Computed values

Q: What does hybrid DFT (HSE06) give for Hf2Pt2SnGe [I-42d, no. 122]?
A: The computed minimum direct band gap is 1.34 eV and the computed fundamental gap including spin–orbit effects is 1.24 eV.

Q: What does DFT (r2SCAN) give for Ag3VO4 [P-43n, no. 218]?
A: The computed minimum direct band gap is 1.24 eV.

Task: estimate the hybrid DFT (HSE06) result for Zn2P2S6 [R-3, no. 148].
Answer: computed minimum direct band gap 3.55 eV

Q: What does PBE0 give for MgTiTeO6 [P312, no. 149]?
A: The computed minimum direct band gap is 5.07 eV, the computed fundamental gap including spin–orbit effects is 4.98 eV and the volumetric mass density is 4.89 g/cm3.

Q: What does hybrid DFT (HSE06) give for Nd6Y6B5I49 [C2] (remark: 4f levels left out)?
A: The computed minimum direct band gap is 3.70 eV.

Q: What does hybrid DFT (HSE06) give for Ge9Se2 [P-3m1, no. 164]?
A: The computed minimum direct band gap is 0.80 eV.

Q: What does hybrid DFT (HSE06) give for CO2 [Cmce, no. 64]?
A: The computed minimum direct band gap is 9.05 eV.

Task: estimate the hybrid DFT (HSE06) result for AgRh2F7 [Imma, no. 74].
Answer: computed minimum direct band gap 1.63 eV

Task: estimate the HSE06+D3 result for WBS4 [P1, no. 1].
Answer: computed minimum direct band gap 2.50 eV, computed fundamental gap including spin–orbit effects 2.21 eV, volumetric mass density 4.90 g/cm3 and signed distance to the hull of all other phases (positive above) 24 meV/atom

Q: What does hybrid DFT (HSE06) give for Ge7PoO16 [P2, no. 3]?
A: The computed minimum direct band gap is 4.58 eV, the volumetric mass density is 4.12 g/cm3 and the signed distance to the hull of all other phases (positive above) is 73 meV/atom.

Q: What does r²SCAN+rVV10 give for CaMgTe2 [Fd-3m, no. 227]?
A: The computed minimum direct band gap is 2.20 eV.

Task: estimate the hybrid DFT (HSE06) result for ThB2O5 [P21/c, no. 14].
Answer: computed minimum direct band gap 6.68 eV

Task: estimate the hybrid DFT (HSE06) result for PtVO4 [I41md, no. 109].
Answer: computed minimum direct band gap 2.38 eV and computed fundamental gap including spin–orbit effects 2.08 eV

Q: What does hybrid DFT (HSE06) give for Li4Ca4Si2S5 [P-3m1, no. 164]?
A: The computed minimum direct band gap is 1.61 eV.

Task: estimate the hybrid DFT (HSE06) result for LiCuAl2S4 [P-4m2, no. 115].
Answer: computed minimum direct band gap 3.09 eV, volumetric mass density 2.75 g/cm3 and signed distance to the hull of all other phases (positive above) 20 meV/atom

Q: What does hybrid DFT (HSE06) give for Ag2BiBrF4 [C2/m, no. 12]?
A: The computed minimum direct band gap is 2.62 eV, the computed fundamental gap including spin–orbit effects is 2.12 eV, the volumetric mass density is 7.01 g/cm3 and the signed distance to the hull of all other phases (positive above) is 10 meV/atom.